formula	symmetry	measured	functional	result
PbCu₂SiS₄	Cc, No. 9	PbCu2SiS4 (α, trigonal): density 5.0664 g/cm³ (calculated from X-ray cell)	DFT-r2SCAN	D_calc 4.90 g/cm3; signed distance to the hull of all other phases (positive above) 65 meV/atom; cohesive energy (E_coh) 3.91 eV/atom
ZrAl3-type Pd3Tl	I4/mmm	-	DFT-r2SCAN	D_calc 13.15 g/cm3; signed distance to the hull of all other phases (positive above) -30 meV/atom; cohesive energy (E_coh) 3.84 eV/atom; DOS at E_F 0.20 per eV per atom
KLiZnO₂	C2/m, No. 12	-	DFT-r2SCAN	D_calc 3.75 g/cm3; signed distance to the hull of all other phases (positive above) -29 meV/atom; cohesive energy (E_coh) 3.63 eV/atom
V₂MoO₈	Pc, No. 7	-	r2SCAN+rVV10	D_calc 3.82 g/cm3; cohesive energy (E_coh) 5.82 eV/atom